Simulation summary

[r2SCAN+rVV10] rhombohedral SrSn2As2(0001)/hexagonal ZrTe(10-11) stack: minimum interfacial distance = 2.92 Å
[r2SCAN+rVV10] hexagonal CdS(10-10)/monoclinic CuNbO3(110) stack: ideal work of separation = 0.708 J/m2, minimum interfacial distance = 2.38 Å, dipole potential step across the interface = 0.0117 eV
[r2SCAN+rVV10] cubic RbCaF3(110)/tetragonal CuInS2(110) stack: ideal work of separation = 0.700 J/m2, minimum interfacial distance = 2.15 Å, dipole potential step across the interface = -1.35 eV
[r2SCAN+rVV10] Fm-3m NbN(100) on I4/mmm Pr2O2Te(101): minimum interfacial distance = 2.16 Å, dipole potential step across the interface = 1.26 eV
[HSE06 with r2SCAN's spin-orbit shift] ZrS2/WSe2 bilayer: calculated bandgap of WSe2 = 1.72 eV, calculated bandgap of ZrS2 = 1.98 eV
[r2SCAN+rVV10] cubic Pt(111)/tetragonal CuMnAs(100) stack, lattice match 3: ideal work of separation = 3.48 J/m2, minimum interfacial distance = 2.47 Å, contact potential difference (CPD) = 1.55 eV
[r2SCAN+rVV10 with HSE06 band edges] cubic MgO(100)/cubic RbAu(110) interface: VBO (MgO relative to RbAu) = -3.08 eV, CBO (MgO relative to RbAu) = 3.44 eV
[r2SCAN+rVV10 with HSE06 band edges] Cmcm CrB(010) on I-4 Cu2ZnSnSe4(100) (remark: this method failed a lab check: a barrier's change between two metals on one substrate): Schottky barrier Φn = 0.335 eV, Schottky barrier Φp = 0.428 eV